DFT results

Na2VCO7S (space group P2_1/m) / r2SCAN+U / average vanadium spin moment with its induced spin polarisation included 3 μ_B
AlNb5As2 (space group I4/mcm) / r2SCAN / optical dielectric constant (real part, 633 nm) 1.2 / imaginary dielectric function ε2(633 nm) 26
SnCdSbP (space group I2_12_12_1) / r2SCAN+rVV10 / Pugh's ductility index (B/G) 2.26 / P-wave velocity VP 3.96 km/s / vt 2.09 km/s / average sound velocity 2.34 km/s / characteristic Debye temperature Θ 225 K / minimum phonon thermal conductivity 0.47 W/m-K
Sr3Au3Sn (space group C2/m) / r2SCAN / Au 5d orbital occupancy per atom 9.8 / occupied Au 5d band centre relative to EF -4.61 eV / Sn 5s orbital occupancy per atom 1.7 / occupied Sn 5s band centre relative to EF -7.15 eV / Sn 5p orbital occupancy per atom 3.5 / occupied Sn 5p band centre relative to EF -2.32 eV
Al2Ni2Si (space group Pmmn) / r2SCAN / electric field gradient Vzz at Si 3.18 ×10²¹ V/m² / silicon electric field gradient (EFG) asymmetry parameter 0.91
PbCuTe2O7 (space group Pbcm) / r2SCAN+U / energy above the convex hull 0.0 meV atom⁻¹ / crystallographic density Dx 7.07 g/cc / energy of formation including the spin-orbit interaction -1.150 eV atom⁻¹
ReCeRa2O6 (space group Fm-3m) / HSE06 / calculated smallest direct gap 1.26 eV
Al12Au7La2 (space group P-3) / r2SCAN / interband imaginary permittivity ε″ at 0.5 eV 60 / interband imaginary permittivity ε″ at 0.75 eV 45 / interband imaginary permittivity ε″ at 1 eV 36 / interband imaginary permittivity ε″ at 1.25 eV 30 / interband imaginary permittivity ε″ at 1.5 eV 28 / interband imaginary permittivity ε″ at 2 eV 25
Pu3KRb2O12 (space group R-3m) / r2SCAN+U / size of the spin moment per plutonium atom with spin-orbit interaction included 1.00 μ_B / spin contribution to the total magnetic moment with SOC 0.97 μB per formula unit
Ca3ZnO4 (space group Pmn21) / r2SCAN / conduction-band effective mass 0.43 m_e
Nb3Ba5O3F20 (space group P6_3/m) / r2SCAN / conduction-band effective mass 3.60 m_e
Mg2SnO4 (magnesium orthostannate) (space group Pbam) / r2SCAN / calculated smallest direct gap 3.74 eV / calculated Eg (with SOC) 3.75 eV
ZrAu6Al (space group C2/m) / r2SCAN / unscreened Drude plasma frequency ħω_p 4.02 eV / lowest of the three principal unscreened plasma energies 3.22 eV / first (lowest) plasmon energy 11.48 eV / quasi-static Q_LSPR (−ε1/ε2) at 633 nm 0.29 / solar absorptance of an opaque sample 38 % / luminous transmittance T_lum for a 10 nm thin film 21 %
CsSn (space group I41/acd) / r2SCAN / Cs 5p orbital occupancy per atom 6.0 / mean energy of the filled cesium 5p states measured from the valence band edge -9.95 eV / Sn 5s orbital occupancy per atom 1.6 / mean energy of the filled tin 5s states measured from the valence band edge -6.03 eV / Sn 5p orbital occupancy per atom 3.0 / mean energy of the filled tin 5p states measured from the valence band edge -1.23 eV
BaPd2Si (space group Cmcm) / r2SCAN / interband imaginary permittivity ε″ at 3 eV 9.2 / interband imaginary permittivity ε″ at 5 eV 4.7
Ta2Hg2O7 pyrochlore / r2SCAN shifted to the HSE06 gap / direct absorption coefficient at 589 nm 0.00 per μm / ideal solar cell efficiency η (thickness L = 0.5 μm, direct absorption) 6.2 %
SnIrCoTi (space group F-43m) / r2SCAN / net magnetization 0.38 T
SnNi2Te (space group P-6m2) / r2SCAN / Ni 3d orbital occupancy per atom 8.9 / occupied Ni 3d band centre relative to EF -2.07 eV / Sn 5s orbital occupancy per atom 1.6 / occupied Sn 5s band centre relative to EF -7.76 eV / Sn 5p orbital occupancy per atom 2.7 / occupied Sn 5p band centre relative to EF -3.66 eV
Ru5FeZr2B2 (space group P4/mbm) / r2SCAN / B 2p orbital occupancy per atom 2.5 / occupied B 2p band centre relative to EF -4.04 eV
ordered Mg0.5Zn0.5O (space group R-3m) / r2SCAN / average Bader volume per Mg atom 4.7 Å³ / average Bader volume per Zn atom 14.3 Å³ / average Bader volume per O atom 14.6 Å³
Ca2Pd6P (space group R-3m) / r2SCAN / optical dielectric constant (real part, 633 nm) -0.25 / imaginary dielectric function ε2(633 nm) 12
C14H10Br2N2 (space group P2_1/c) / r2SCAN+rVV10 / Br 4p orbital occupancy per atom 5.0 / mean energy of the filled bromine 4p states measured from the valence band edge -2.61 eV
K2Mg3GeAs4 (space group C222) / r2SCAN+rVV10 / K 3p orbital occupancy per atom 6.0 / mean energy of the filled potassium 3p states measured from the valence band edge -14.37 eV / Ge 4s orbital occupancy per atom 1.3 / mean energy of the filled germanium 4s states measured from the valence band edge -9.19 eV / Ge 4p orbital occupancy per atom 2.6 / As 4s orbital occupancy per atom 1.8
Na2Tl2OBr2 (space group I4/mmm) / r2SCAN+rVV10 / electron effective mass in the ab plane 0.43 m_e / electron effective mass along the c axis 1.3 m_e